Simulation summary

| compound | symmetry | case | method | remark | result |
|---|---|---|---|---|---|
| ordered W0.5Mo0.5SeTe | #25 | V_Mo[0] center (next to 4 Se and 2 Te), 24-atom supercell, elemental reference states | r2SCAN+rVV10 | - | ΔE_f 4.6 eV |
| CaLa2Pd3 | #123 | Sr_La center, on 1 of 8 sublattice sites | DFT (r2SCAN) | - | substitution energy E_sub 0.3 eV |
| HfVS4 | #164 | Ti_V center, on 1 of 6 sublattice sites | rVV10 | doubtful: the cell isn't fully relaxed | electronic DOS in a window of about ±0.4 eV centered on the Fermi energy 0.389 states/eV per atom; spin polarization near E_F 79.46 %; net magnetic moment of the simulation cell (spin only) 5.08 μ_B; maximum site-projected spin moment 1.150 μ_B |
| MgPb2S2Se | P-3m1 | (11-20) surface, 8.1 Å film | DFT (PBEsol) | - | ionization potential (IP) 4.9 eV |
| V3Pd2 | #139 | - | r2SCAN-L | - | electronic DOS in a window of about ±0.4 eV centered on the Fermi energy 0.911 states/eV per atom |
| Ti2NiAl | #139 | (100) facet, slab thickness = 4.1 Å | DFT (PBEsol) | - | workfunction 4.2 eV |
| ordered Cd0.25Zn0.75S0.25Te0.75 | #25 | - | DFT (PBEsol) | - | volume 27 A^3/atom |
| HfFe4Ge2 | P42/mnm | neutral Ge vacancy, 28-atom cell | DFT (r2SCAN) | - | electronic DOS in a window of about ±0.4 eV centered on the Fermi energy 0.646 states/eV per atom; spin polarization near E_F -34.37 %; net magnetic moment of the simulation cell (spin only) 39.04 μ_B; maximum site-projected spin moment 2.847 μ_B |
| HfSn2S4Se2 | #12 | sheet, 3 layers thick | r2SCAN+D3(BJ) | - | ionization potential (IP) 6.3 eV |
| ordered Mg1.5Zn0.5GeO4 | #166 | - | GW (G0W0@HSE06) | - | theoretical E_g 5.5 eV |
| InSnSe3 | #162 | - | rVV10 | - | lowest ω_opt(Γ) (< 0 if imaginary) 35.25 cm-1 |
| HfAuN | #59 | (010) facet, slab thickness = 10.1 Å | hybrid DFT (HSE06) | doubtful | electronic DOS in a window of about ±0.2 eV centered on the Fermi energy 0.236 states/eV per atom |
| ordered Sn0.75Ge0.25O2 | #8 | V_Sn[0] center (site 1 of 3), 36-atom supercell, elemental reference states | r2SCAN+D3(BJ) | doubtful: it includes the strain energy of another functional's geometry | ΔE_f 12.2 eV |
| Ta15Ru | #221 | V_Ta[0] center (site 4 of 4), Ru-rich case, periodic cell with 32 atoms | r2SCAN+D3(BJ) | - | ΔE_f 3.4 eV |
| Ag2CdSiSeTe3 | #8 | (010) facet, slab thickness = 13.1 Å | r2SCAN+D3(BJ) | doubtful: it includes the strain energy of another functional's geometry | surface energy γ 0.5 J/m2 |
| CdHg4S5 | Cm | (010) surface, 6.2 Å film | hybrid DFT (HSE06) | - | theoretical E_g 1.8 eV |
| Pd2Ni | I4/mmm | neutral Pd vacancy, 27-atom cell, Pd-rich | r2SCAN+rVV10 | doubtful: the cells may be in different spin or electronic states, so their differences needn't come from the stated change | ΔE_f 1.5 eV |
| K2MnI5 | I4mm | - | r2SCAN+rVV10 | doubtful | direction-averaged hole mass m_h (harmonic mean) 0.252 mₑ |
| Hf4SbAs2P | P-6m2 | (11-20) surface, 3.8 Å film | r2SCAN+rVV10 | - | electronic DOS in a window of about ±0.2 eV centered on the Fermi energy 0.478 states/eV per atom |
| BaTlSb | #186 | (10-10) facet, slab thickness = 12.6 Å | hybrid DFT (HSE06) | - | conduction band minimum below the vacuum level 2.7 eV |
| MgCuP | #194 | - | DFT (PBEsol) | - | K_0 91 GPa |
| VNbO4 | #35 | (100) facet, slab thickness = 9.9 Å | hybrid DFT (HSE06) | doubtful: it includes the strain energy of another functional's geometry | surface energy γ 1.1 J/m2 |
| Ta4W2Mo3 | #164 | (10-10) facet, slab thickness = 7.8 Å | DFT (PBEsol) | - | electronic DOS in a window of about ±0.2 eV centered on the Fermi energy 0.913 states/eV per atom |
| hexagonal YH3O3 | P63/m | (10-10) surface, 10.8 Å film | N12-SX | - | theoretical lowest direct band-gap energy E_dir 5.388 eV |